| Formula | System | Method | Remark | Energy of the transition state relative to the neutral passivated site alone and a hole at the valence edge of 4H-SiC [eV] |
|---|---|---|---|---|
| near-interface dangling-bond defect on a Si atom bonded to three O atoms, in SiO$_2$ on the polar (0001)/(000-1) surfaces of 4H-SiC | 4.6 Å into the amorphous SiO2 from interface 1, the Si face, (0001), of 4H-SiC against SiO2, total charge +1, reaction: Si-H → bare Si + H on a nearby anion | HISS | one path at one site in one model; the same calculation in HSE06 missed its lab check | 2.46 |